Simulation summary

| Crystal | Space group | Functional | Result |
|---|---|---|---|
| TlSn$_2$Sb(100) surface | Pmmn | r2SCAN+rVV10 | surface energy 0.5 J/m2 |
| Fe$_3$TiO$_6$ | Pna2$_1$ | r2SCAN+U | density 4.75 g/cm³; energy above competing phases 27 meV/atom |
| TbZrVO$_6$ | P-1 | DFT-r2SCAN | volume 12 Å³/atom |
| NiScO3 | Cmcm | r2SCAN+U | shear modulus 77 GPa; Young's modulus 204 GPa |
| NbFe$_2$C$_2$ | P-1 | r2SCAN+rVV10 | largest atomic moment 1.91 μB; magnetisation 0.00 T; size of the spin polarisation at Fermi level 0.00 % |
| Ga2V4O9 | C2/c | r2SCAN+U | volume 10 Å³/atom |
| AgGaSnO$_2$ | I2$_1$2$_1$2$_1$ | r2SCAN+rVV10 | magnetic moment 0.0 μB/atom |
| Y2Sc2ZrP3 | P21/m | r2SCAN+rVV10 | magnetic moment 0.0 μB/atom |
| monoclinic calcium acetylide-III | - | DD-r2SCANH | computed band gap 4.6 eV |
| AlOsO$_4$ | P-1 | DFT-r2SCAN | shear modulus 148 GPa; Young's modulus 370 GPa |
| Li$_3$MoO$_4$(OH) | P-1 | DFT-r2SCAN | computed band gap 3.5 eV |
| Ti$_2$Co$_6$NiSi$_3$ | P-3m1 | DFT-r2SCAN | bulk modulus 206 GPa |
| Ca$_2$VO$_4$ | Pbca | r2SCAN+U | volume 12 Å³/atom |
| silver monoxide | P4$_2$/mmc | r2SCAN+rVV10 | magnetic moment 0.0 μB/atom |
| FeTe4 | P21/c | r2SCAN+rVV10 | density 7.20 g/cm³; energy above competing phases 48 meV/atom; cohesive energy 3.00 eV/atom; states at Fermi level 0.21 per eV per atom |
| Y$_2$Sc$_3$Ni$_3$ | P-3m1 | DFT-r2SCAN | magnetic moment 0.0 μB/atom |